Calculated properties

* T2-MgAl<sub>2</sub>C<sub>2</sub>, hole carriers: HSE06 with spin–orbit coupling Seebeck coefficient at 600 K (doping 1e+18 per cm³) 666 μV/K, Seebeck coefficient at 600 K (doping 1e+19 per cm³) 468 μV/K, Seebeck coefficient at 600 K (doping 1e+20 per cm³) 270 μV/K, Seebeck coefficient at 600 K (doping 1e+21 per cm³) 83 μV/K
* BaPt(AsO4)2 in C2/m: r²SCAN highest phonon frequency 919 cm-1, mean phonon frequency 393 cm-1, Debye temperature of the mean phonon frequency 753 K, widest phonon gap 113 cm-1, zero point energy 73.0 meV/atom, isochoric specific heat at 298 K 0.356 J/(g K)